Computed values

Compound & Space group & System & Method & Result \\
\hline
K$_4$SiGeP$_4$ & No. 23 & -2% uniaxial strain parallel to [001] & PBEsol & volume 26.9 Å³/atom \\
InAl$_3$PAs$_3$ & No. 25 & -2% uniaxial strain parallel to [010] & PET-MAD-S 1.6 (machine-learned potential) & volume 23.3 Å³/atom \\
BaAg2SiS3Se & P1 & - & AM05 & volume 23.4 Å³/atom \\
V4MoC4 & I4/m & - & revTPSS & density of states within about 0.2 eV of the Fermi level 0.488 states/eV per atom \\